BeMnF6 (space group C2); DFT (r2SCAN); mean voltage with Li down to 1.5 V 3.15 V; capacity for Li down to 1.5 V 602 mAh/g; change of volume with Li down to 1.5 V 24 %